triclinic Ir1 Ni3 Rh1 (space group P$\bar{1}$) / r²SCAN / formation energy: 0.02 eV atom⁻¹
monoclinic Co1 Cr1 Se3 Tl1 (space group P2$_1$/m) / r²SCAN / formation energy: -0.56 eV atom⁻¹
Ba8SbAs3Br4 (space group R-3m) / r2SCAN+rVV10 / formation energy: -1.86 eV atom⁻¹
hexagonal Al3 Cu1 Hf2 (space group P6$_3$/mmc) / r²SCAN / formation energy: -0.50 eV atom⁻¹
trigonal C2 Hf3 Se2 Zr1 (space group P3m1) / r²SCAN / formation energy: -1.33 eV atom⁻¹
rhombohedral Mo1 S1 Te1 (space group R3m) / r2SCAN+rVV10 / formation energy: -0.59 eV atom⁻¹
trigonal Al12 Ca2 Cu7 (space group P$\bar{3}$) / r²SCAN / formation energy: -0.25 eV atom⁻¹
C7H3KN2O6 (space group C2/c) / r2SCAN+rVV10 / formation energy: -0.43 eV atom⁻¹